Task: estimate the PBE+D3(BJ) result for Pt3Se8V (P2/m, #10).
Answer: net magnetic moment μ 0.13 Bohr magnetons per atom

Task: estimate the DFT (LDA) result for BHf2O (R-3m, #166).
Answer: volume 12.3 Å³/atom